{"compound": "CuAu-type In0.5Ga0.5P", "system": "C_{P} center", "method": "the study of a defect (r2SCAN, against HSE06's band edges)", "defect formation energy at mid-gap under the most favorable growth conditions [eV]": 1.96}
{"compound": "NaCl-type BaPo (100)", "method": "r2SCAN", "χ (semilocal DFT) [eV]": 2.57}